| Crystal | System | Functional | Remark | Defect level (+2/0) above EV of a-HfO2 [eV] |
|---|---|---|---|---|
| oxygen vacancy with 2 incorporated fluorine atoms near the interface of amorphous HfO2 on amorphous SiO2 | at a depth of 2.0 Å in amorphous HfO2 from interface 1 | TASK | one site in one model; the glass itself may hold the carrier; involves a charge at which the stack's own anions bond to each other; the same calculation in HSE06 missed its lab check | 0.13 |